Computed values

Formula  Symmetry  Case  Theory  Remark  Result
Cs2AuCdO  P-1, No. 2  point defect Va_Cs^{×} (3-fold site), 30-site supercell  r2SCAN  -  DOS within ~0.4 eV of E_F 0.143 states/eV per atom
TiPt4Ni3Si8  Pm, No. 6  -  v2-sregTM  -  DOS within ~0.4 eV of E_F 0.415 states/eV per atom
InAu7Ge2  I4/mmm, No. 139  -  HSE06  -  DOS within ~0.2 eV of E_F 0.294 states/eV per atom
Zr6AlTe2  P31m, No. 157  point defect Te_i^{×}, 27-atom simulation cell, with respect to the elemental phases  PET-OMAD-S (machine-learned potential)  -  ΔE_f 3.07 eV
BaTa2O6 (barium metatantalate)  P-31m, No. 162  point defect Ru_Ta, 25% Ru doping  MVS  -  net spin magnetic moment per cell 3.005 μ_B; highest spin moment of any atom 2.198 μ_B
Cs4IrS2O2  P-1  -  r2SCAN  -  atomic volume 30.2 Å³/atom
BaPtZn3  Cmc21, No. 36  (010) face, film thickness 6.0 Å  HISS  doubtful: it includes the strain energy of another functional's geometry  surface energy σ 0.55 J/m²
La2Au4GaSi3  C222, No. 21  -  OFR2  -  DOS within ~0.4 eV of E_F 0.364 states/eV per atom
V2Sn3Se10  C2/m  sheet, 1 layer  HSE12s  -  net magnetization 0.20 μ_B/atom
CsRb3Ni2Bi4  Amm2  -  HSE06  -  computed bandgap 0.73 eV
ZrHf3TaCo  Imm2  -  r2SCAN  -  net magnetization 0.12 μ_B/atom
Sc3PtGa5  P-62m  (10-10) surface, 5.7 Å film  HSEsol  -  computed bandgap 0.00 eV